[r²SCAN+rVV10] β-GaN: calculated density = 6.15 g/cc, energy above the lowest-energy combination of other phases = 7 meV atom⁻¹, atomisation energy per atom = 4.62 eV/atom; vs observed: density 6.095 g/cm³ (zincblende); GaN (P63mc): cohesive energy 4.48 eV per atom (printed per chemical bond, four bonds per atom pair)